Calculated properties

Q: What does optB88-vdW give for trigonal Sn₂ZrS₄Te₂ (P3m1)?
A: The ΔE_f is -0.69 eV per atom.